r2SCAN+rVV10 gives a substitutional germanium impurity at the selenium site (Ge_Se) in 2H-molybdenum(IV) selenide (space group P63/mmc, hexagonal) a QTAIM charge of the Ge atom with the defect in the -1 charge state of -0.09 e and a QTAIM charge of the Ge atom with the defect in the -2 charge state of -0.15 e.